Simulation summary

Compound, System, Functional, Remark, ε_∞ (mean)
"Hf0.5Zr0.5O2 (T phase, P42/nmc symmetry)", "clamped to the polar phase's (001) plane at 0% biaxial strain, in its own lowest orientation, one quasi-random Hf16Zr16O64 cell", DFT-LDA, not checked against measurements, 5.37
tetragonal (P42/nmc) ZrO2 doped with 6.25 at.% Ce (cation basis), "clamped to the polar phase's (001) plane at -1% biaxial strain, in its own lowest orientation, one quasi-random Zr30Ce2O64 cell", DFT (PBEsol), not checked against measurements, 5.73
"Ta/N co-substituted polar orthorhombic HfO2, Ta at 3.12% of the cation sublattice and N at 1.56% of the anion sublattice", "stress-free, one quasi-random Hf31TaO63N cell", DFT (PBEsol), not checked against measurements, 5.23
charge-compensated Gd-doped tetragonal ZrO2 (P42/nmc) with Gd on 6.25% of cation sites and vacancies on 1.56% of O sites, "clamped to the polar phase's (111) plane at -1% biaxial strain, in its own lowest orientation, one quasi-random Zr30Gd2O63 cell", DFT-LDA, not checked against measurements, 5.53
charge-compensated La-doped tetragonal ZrO2 (P42/nmc) with La on 12.5% of cation sites and vacancies on 3.12% of O sites, "clamped to the polar phase's (111) plane at -2% biaxial strain, in its own lowest orientation, one quasi-random Zr28La4O62 cell", r2SCAN meta-GGA, "not checked against measurements; the tetragonal cell is distorted, and is tetragonal only on average", 4.95
charge-compensated Al-doped tetragonal Hf0.5Zr0.5O2 (P42/nmc) with Al on 6.25% of cation sites and vacancies on 1.56% of O sites, "clamped to the polar phase's (001) plane at +1% biaxial strain, in its own lowest orientation, one quasi-random Hf15Zr15Al2O63 cell", DFT (PBEsol), "not checked against measurements; the tetragonal cell is distorted, and is tetragonal only on average", 5.09
tetragonal (P42/nmc) Hf0.5Zr0.5O2 doped with 6.25 at.% Ce (cation basis), "clamped to the polar phase's (111) plane at +3% biaxial strain, in its own lowest orientation, one quasi-random Hf15Zr15Ce2O64 cell", r2SCAN meta-GGA, "not checked against measurements; the tetragonal cell is distorted, and is tetragonal only on average", 4.99
monoclinic (P21/c) HfO2 with Gd on 6.25% of the cation sites and Ta on 6.25% of the cation sites, "stress-free, one quasi-random Hf28Gd2Ta2O64 cell", DFT (PBEsol), not checked against measurements, 5.00